{"compound": "LaGeF", "space_group": "#63", "method": "r2SCAN meta-GGA", "elastic constant (C11) [GPa]": 140, "elastic constant (C12) [GPa]": 66.0, "elastic constant (C13) [GPa]": 52.7, "elastic constant (C22) [GPa]": 119, "elastic constant (C23) [GPa]": 65.1, "elastic constant (C33) [GPa]": 171}